| formula | symmetry | theory | magnetic moment [μB/atom] |
|---|---|---|---|
| orthorhombic SnTe | #62 | HSE06+D3 | 0.00 |